We ran r²SCAN on RuGa2 (Fddd) and found that its minimum optical phonon frequency ω<sub>min</sub> at the Γ point (imaginary modes negative) is 78.61 1/cm.
When Ti<sub>4</sub>SiO (P2/m) is calculated with r²SCAN, the electronic density of states near the Fermi level (within about 0.2 eV) is 0.894 states/eV per atom.